First-principles data

Pca2₁ Hf0.25Zr0.75O2 with 3.12% Ce on the cation sites, zero stress, single Zr24Hf7CeO64 SQS, homogeneous polarization switching via Pbcm, O ions crossing the cation planes / DFT-PBEsol (remark: not checked against measurements) / activation barrier for ferroelectric switching: 141.3 meV per formula unit / energy offset of the reversed-polarization state from the starting state, without dopant migration: -0.2 meV per formula unit / half the switched polarization along c: 67.3 μC cm⁻²
Cu self-diffusion along the coincidence interface of Cu(111) with C-terminated 3C-SiC(-1-1-1), matched at 13:9 surface cells, rotated by 13.9°, SiC strained by -1.4% and -1.4% / DFT-r2SCAN (remark: this method missed its lab check; an idealized interface; may depend on the cell's width) / activation energy in the easiest direction minus the bulk value: -0.84 eV
α-quartz SiO2 (#154), silicon monovacancy, charge -1, spin 1/2, about C1 symmetry, nucleus: O with 1 Si at 1.64 Å, with the most spin / r2SCAN on HSE06 geometries (remark: this charge is never the stable one; in a test radical the isotropic part was over 25% off the all-electron value) / isotropic ¹⁷O HFCC: -85.9 MHz / A_dip(¹⁷O) (A∥ = A_iso + 2A_dip): -121 MHz
InP (F-43m) with Si on 1.56% of the P sites (3.1×10²⁰ cm⁻³), periodic array of neutral dopants, at the undoped r2SCAN+rVV10 lattice, no spin-orbit coupling / LAK on r2SCAN geometries (remark: not checked against measurements) / EV − EF (undoped host with the same number of holes in jellium): 0.105 eV
SiO2 over Si3N4 (model #2), mean line of the regular Si atoms inside the amorphous Si3N4 in a stack / PBEsol on HSE06 geometries (remark: one small model of the interface; the frozen core made Si's shifts 12% too large in test molecules) / spread (standard deviation) of initial-state 2p core-level shifts among silicon atoms: 0.27 eV
Al-terminated θ-CuAl2(110) / CsCl-type RhAl(110) junction, bottom layer named first, 5:8 surface-cell coincidence, residual strain ≤ 0.4%, close-packed rows at 22° to those of the preceding crystal / RPBE (remark: the same calculation in r2SCAN missed its lab check; an idealized interface) / Wad (RhAl on CuAl2): 1.86 J/m²
CH3CHOH* dissociation to CH3CHO* + H* at the (111) surface of copper / rev-vdW-DF2 (remark: this method missed its lab check) / transition-state energy relative to the adsorbed reactant: 0.64 eV
gas-phase dissociative ionization e⁻ + SiMeI2 → SiMeI + I⁺ + 2 e⁻ / PBE0-D3(BJ)//ωB97X-D3(BJ) (remark: not checked against measurements) / Eth (thermochemical, 0 K): 12.53 eV
Ag (#225), free-standing 1.06 nm diameter [100] nanowire, 21 atoms per unit cell / DFT-r2SCAN / Fermi-level DOS per atom: 0.292 states/(eV atom)
α-Al2O3, silicon substituting for aluminum, defects of charge +1, no scattering by free electrons or holes, mean over crystal directions / PBEsol (partly with r2SCAN force constants) + T-matrix and Boltzmann transport (remark: the same calculation in r2SCAN missed its lab check on dopants that give free carriers; the defect's scattering is probably a little low) / threshold defect concentration (10% decrease in lattice thermal conductivity κ_lat, 300 K): 3.6e+20 per cm³
the aqueous cleavage of the Si-O bond of Si(OSiH3)F2-OSiH3 (a cluster model of SiO2) by water (helped by ethylenediamine), 3 further explicit waters, etchant at 1 mol/L, associative path / ωB97M-V/SMD//B3LYP-D4 (remark: this method missed its lab check) / relative Gibbs energy of TS4 (Si-O bond breaking, 25 °C, separated reactants set to zero): 19.8 kJ/mol / Gibbs energy ΔG of the post-reactive complex relative to the reactants at infinite separation (25 °C): -12.5 kJ/mol
Mo((CH3)3CN)(N(CH3)2)2 adsorbed on Si-terminated tetragonal MoSi2(112) / rev-vdW-DF2 / total net Bader charge summed over the adsorbate atoms: -0.71 e / ΔΦ_ads at an area of 1.65 nm² per adsorbate: -1.09 eV / highest harmonic wavenumber of the adsorbate: 3037 cm⁻¹
GaN (gallium nitride), nitrogen self-interstitial, charge 0, spin 1/2, about Cs symmetry, nucleus: Ga with 4 N at 1.97 to 2.07 Å, 3.41 Å from the atom with the most spin / r2SCAN on HSE06 geometries (remark: the isotropic part lacks core polarization; in a test radical the isotropic part was over 25% off the all-electron value) / ⁶⁹Ga isotropic hyperfine coupling: -16.1 MHz / axial hyperfine coupling constant b of ⁶⁹Ga (with A∥ = a + 2b): 0.08 MHz
(Sc + Mo)-doped rutile TiO2 (8-f.u. cell, Ti sites substituted with 2 Sc and 1 Mo), clamped single-domain crystal at 0 K, lowest-energy atomic arrangement found, optimized at zero stress, space group Imm2, referred to ideal rutile axes a ≤ b / DFT (LDA) (remark: the same calculation in r2SCAN+rVV10 missed its lab check; the cell is polar, so this may be a frozen ferroelectric's response; undoped rutile TiO2 comes out much too soft) / relative permittivity εr in the b direction from the D–E chord between ±1 MV/cm: 51.7 / induced polarization ΔPb at 1 MV/cm (E ∥ b, polarity with the weaker response): 4.48 μC cm⁻² / stored energy density ∫E dP from 0 to 1 MV/cm along b, on the stiffer side of the P–E curve: 2.21 J/cm³ / induced polarisation along the b axis at 1 MV/cm (softer polarity): 4.50 μC cm⁻² / stored energy density U under an electric field of 1 MV/cm in the more polarizable sense along b: 2.22 J/cm³
interstitial O at the Σ7 (321)[-111] symmetric tilt grain boundary in CsCl-type NiAl, one solute per 0.92 nm² of boundary area / RPBE (remark: not checked against measurements) / Rice-Wang embrittlement energy per solute atom, signed negative for embrittlers and positive for cohesion enhancers, solute not redistributed after cleavage: -0.94 eV
wurtzite GaN with La on 16.7% of the cation sites, (0001) film at -1% biaxial strain, one quasi-random Ga40La8N48 cell / DFT (LDA) (remark: not checked against measurements) / √(C33^D/ρ): 6.85 km/s